{"compound": "the gas-phase reaction Pb(OH)2 → Pb(OH) + OH", "method": "ωB97M-V//PBE0-D3(BJ)", "remark": "not checked against measurements", "bond dissociation enthalpy at 298 K [kJ mol⁻¹]": 326.5, "ΔGr at 298 K and 1 bar [kJ mol⁻¹]": 284, "ΔGr at 500 K and 1 bar [kJ mol⁻¹]": 255, "ΔGr at 700 K and 1 bar [kJ mol⁻¹]": 226}